Simulation summary

HSE06 run on Nb4SiBi2 (1 0 1) (space group I4/mcm), 11.1 Å slab finished: density of states within about 0.2 eV of the Fermi level = 0.528 states/eV per atom
HSEsol run on Ti2NbSb, slab cut parallel to the (110) plane, ~10 Å thick, indexed on the ordered crystal's axes, outermost Sb replaced by P finished: density of states within about 0.2 eV of the Fermi level = 0.611 states/eV per atom
HSE12s run on Ti2Ni2Al (1 0 0) (space group P4/mbm), 6.7 Å slab finished: density of states within about 0.2 eV of the Fermi level = 0.690 states/eV per atom
HISS run on La4Sc, slab cut parallel to the (110) plane, ~8 Å thick ({100} of the parent cubic lattice) finished: density of states within about 0.2 eV of the Fermi level = 1.381 states/eV per atom
r2SCAN run on V3Fe2 (1 1 0) (space group P4/mmm), 6.1 Å slab (remark: doubtful) finished: density of states within about 0.2 eV of the Fermi level = 0.828 states/eV per atom, spin polarisation near the Fermi level = -5.54 %, largest spin moment on one atom = 2.049 μB
HSE06 run on Ir2PdSn4 (space group R-3m) finished: density of states within about 0.2 eV of the Fermi level = 0.344 states/eV per atom
TASK run on BaAgSi (space group P213), (001) surface, 13.6 Å film finished: density of states within about 0.2 eV of the Fermi level = 0.459 states/eV per atom
HISS run on Ca4Mg (1 1 0) (space group I4/m), 6.8 Å slab finished: density of states within about 0.2 eV of the Fermi level = 0.935 states/eV per atom
BEEF-vdW run on PtAg3 (3 1 1) (space group Pm-3m), 7.3 Å slab finished: density of states within about 0.2 eV of the Fermi level = 0.321 states/eV per atom
HLE17 run on Mg3PdGa2Al3 (space group P-62m), (10-10) surface, 11.9 Å film finished: density of states within about 0.2 eV of the Fermi level = 0.365 states/eV per atom
vdW-DF2 run on InAl8 (0 0 1) (space group I4/mmm), 6.0 Å slab (remark: doubtful) finished: density of states within about 0.2 eV of the Fermi level = 0.524 states/eV per atom
PBEsol run on TiTaCo2 (1 1 0) (space group P4/mmm), 6.0 Å slab finished: density of states within about 0.2 eV of the Fermi level = 0.982 states/eV per atom
r2SCAN run on Nb3Ge2 (space group P4/mbm), (100) surface, 6.8 Å film finished: density of states within about 0.2 eV of the Fermi level = 0.948 states/eV per atom
PBEsol run on NbWMn4 (10-10) (space group P-3m1), 4.1 Å slab (remark: doubtful) finished: density of states within about 0.2 eV of the Fermi level = 1.372 states/eV per atom, spin polarisation near the Fermi level = -7.05 %, largest spin moment on one atom = 2.937 μB
r2SCAN run on Hf2O (0 1 0) (space group Pnnm), 8.5 Å slab finished: density of states within about 0.2 eV of the Fermi level = 0.928 states/eV per atom
optB88-vdW run on TaAl (1 1 0) (space group I41/amd), 11.1 Å slab finished: density of states within about 0.2 eV of the Fermi level = 0.748 states/eV per atom
rev-vdW-DF2 run on SrMgAu5 (1 0 0) (space group I-4m2), 10.7 Å slab finished: density of states within about 0.2 eV of the Fermi level = 0.370 states/eV per atom
vdW-DF3-opt2 run on Pt2NiAl4 (10-10) (space group R-3m), 3.6 Å slab finished: density of states within about 0.2 eV of the Fermi level = 0.606 states/eV per atom
rev-vdW-DF2 run on Mg2ScPd2 (space group P-3m1), (10-10) surface, 11.7 Å film finished: density of states within about 0.2 eV of the Fermi level = 0.466 states/eV per atom
r2SCAN run on BaSr2Zn (space group P4/mmm), (110) surface, 5.6 Å film (remark: doubtful) finished: density of states within about 0.2 eV of the Fermi level = 1.199 states/eV per atom
HISS run on Mg3RhAg2 (space group P-3m1), (10-10) surface, 7.8 Å film (remark: doubtful) finished: density of states within about 0.2 eV of the Fermi level = 0.286 states/eV per atom
HSE06 run on CuO2Br, slab cut parallel to the (11-20) plane, film thickness ~9 Å, plane indexed on the ordered lattice finished: density of states within about 0.2 eV of the Fermi level = 0.264 states/eV per atom, spin polarisation near the Fermi level = 9.47 %, largest spin moment on one atom = 0.944 μB
PBEsol run on Ir8Co (1 0 0) (space group I4/mmm), 8.0 Å slab finished: density of states within about 0.2 eV of the Fermi level = 1.229 states/eV per atom, spin polarisation near the Fermi level = -4.50 %, largest spin moment on one atom = 1.083 μB
PBEsol run on Y3PBi2 (10-10) (space group P-3m1), 10.9 Å slab finished: density of states within about 0.2 eV of the Fermi level = 0.453 states/eV per atom